Simulation summary

r2SCAN gives gamma-trisilicon tetranitride (remark: with a line 87% as strong at 848 cm⁻¹) a Raman shift of the strongest line above 50 cm⁻¹ of 527 cm^-1.